First-principles data

When the $\mathrm{Y_{Zr}}$–$\mathrm{Nb_{Zr}}$ complex in m-ZrO$_{2}$ (charge -1, spin 1/2, about C1 symmetry, nucleus: Nb with 7 O at 2.01 to 2.28 Å, part of the defect and with the most spin) is calculated with PBEsol on HSE06 geometries, the local spin population from Voronoi analysis is 0.640 electrons.
When WCl$_{5}$/a-HfO$_{2}$ (6.7 F nm⁻²) (coverage 0.84 per nm², intact) is calculated with HSE06-D3//r²SCAN+rVV10 (remark: not checked against measurements; one small patch, and a learned potential made the glass; the surface is metastable, as it has a lower form; a bond of the surface opens), the energy of adsorption, negative when adsorption is favorable is -2.29 eV.